DFT results

Calculations on Ti4AlSi3 [I4/mmm] with GGA-PBEsol yield a formation energy from the elements of -0.57 eV/atom.
Calculations on triclinic TaVTe5Se3 [P1, #1] with GGA-PBEsol yield a total magnetic moment per atom of 0.06 μB per atom.
Calculations on the neutral point defect Mo(Se) (next to 3 Mo) in hexagonal NbMoSe4 [P-6m2, #187] (24-atom cell, from the pure elements) with GGA-PBE (remark: doubtful: it includes the strain energy of another functional's geometry) yield a defect formation energy of 4.36 eV.
With GGA-PBEsol, we obtain for the neutral point defect V(Si) in orthorhombic ordered Sn0.5Si0.5O2 [C222_1, #20] (24-atom cell) a total spin moment per cell of 4 μ_B and a largest local spin magnetic moment μ_spin of 1.065 μ_B.
Calculations on the point defect As(Ge) (site 3 of 6) in monoclinic ordered Si0.5Ge0.5 [Cm, #8] (1 in 18) with GGA-PBEsol yield a unit-cell parameter a of 9.551 Å, a cell parameter along the b axis of 3.930 Å, a c-axis length of 15.20 Å, an average distance from the dopant site to its 4 nearest neighbors of 2.468 Å and a relative change in volume per atom of 0.241 %.
Calculations on Cd2Ni5Zn5 [P-3m1] with MACE-MPA-0 (machine-learned potential) yield a formation energy from the elements of -0.02 eV/atom.
With PW91, we obtain for a (010)-oriented orthorhombic Ga3As2Sb surface [Imm2, #44] (18.5 Å film) a CBM depth below vacuum of 4.09 eV.
Calculations on the neutral point defect H(i) in cubic SrPt2 [Fd-3m, #227] (24-atom cell, Pt-rich) with r²SCAN yield a defect formation energy of 0.29 eV.
Calculations on Sb substituting for S in NbWS2Se2 [P-6m2] (1 in 8) with rev-vdW-DF2 (remark: doubtful: it includes the strain energy of another functional's geometry) yield a ΔE_sub of 2.68 eV.
Calculations on the point defect Cr(Mn) in monoclinic H4MnO2Cl2 [C2/m, #12] (1 in 4) with GGA-PBEsol (remark: not the ground state) yield a total spin moment per cell of 19 μ_B and a largest local spin magnetic moment μ_spin of 4.025 μ_B.
With GGA-PBE, we obtain for the neutral point defect V(Al) (8-fold site) in tetragonal Y3Ti3Al2C2 [P4mm, #99] (30-atom cell, from the pure elements) a defect formation energy of 3.03 eV.
With WC, we obtain for the neutral point defect Ar(i) in rhombohedral ordered Ge0.1Si0.9 [R3m, #160] (40-atom cell, Ge-rich) (remark: doubtful: it includes the strain energy of another functional's geometry) a defect formation energy of 4.98 eV.
Calculations on a (11-20)-oriented hexagonal BaCuP surface [P6_3/mmc, #194] (8.5 Å film) with PW91 (remark: doubtful: it includes the strain energy of another functional's geometry) yield a surface energy of 0.76 J/m^2.
Calculations on a (010)-oriented orthorhombic ZrTiNbN3 surface [Imm2, #44] (6.6 Å film) with GGA-PBE yield a density of states N(E) averaged over approximately EF ± 0.2 eV of 0.397 states/eV per atom.
Calculations on a (11-20)-oriented rhombohedral CoNiSi4 surface [R-3m, #166] (5.7 Å film) with GGA-PBE yield a density of states N(E) averaged over approximately EF ± 0.2 eV of 0.580 states/eV per atom.
Calculations on monoclinic Al12SbP3As8 [Cm, #8] with r²SCAN (remark: doubtful) yield an average electron effective mass of 0.33 m0.
Calculations on monoclinic Mo3Co3Sn2Si2 [Pm, #6] with GGA-PBEsol yield a theoretical band-gap energy of 0.00 eV.
Calculations on a (11-20)-oriented hexagonal LaCu2 surface [P6/mmm, #191] (6.4 Å film) with GGA-PBEsol yield a surface energy of 1.31 J/m^2.
With DFT-LDA, we obtain for a freestanding sheet of 1T-CoTe2 (4 layers) an electron work function of 5.02 eV.
Calculations on a (110)-oriented cubic ZrCoBi surface [F-43m, #216] (10.9 Å film) with GGA-PBEsol yield a valence band maximum below the vacuum level of 4.06 eV.
Calculations on hcp Al with GGA-PBE yield a density of states N(E) averaged over approximately EF ± 0.2 eV of 0.413 states/eV per atom and an average vF of 15.16 10⁵ m/s.
With GGA-PBEsol, we obtain for a freestanding sheet of monoclinic W3S5Te [Cm, #8] (1 layer) (remark: doubtful: it includes the strain energy of another functional's geometry) a formation energy from the elements of -0.74 eV/atom.
With GGA-PBEsol, we obtain for tetragonal PbCaZrTiO6 [I-4, #82] a harmonic average of the effective mass of holes over crystal directions of 1.341 m0.
Calculations on a (101)-cut slab of MnGa (about 9 Å thick ({111} on the underlying cubic axes)) with GGA-PBEsol yield a density of states N(E) averaged over approximately EF ± 0.2 eV of 0.693 states/eV per atom, a spin polarisation in the vicinity of the Fermi level of -30.03 % and a largest local spin magnetic moment μ_spin of 3.073 μ_B.